With r²SCAN+D3(BJ), we obtain for a neutral aluminum-site vacancy in AlGaScN3 (P6_3mc) (36-atom host supercell) a net spin moment of the cell of 2.999 μB and a largest spin moment on one atom of 0.668 μB. With HSE06+D3(BJ), we obtain for a two-dimensional crystal of TaZrTiSe6 (R3) (1 ML) a calculated band gap of 0.0 eV.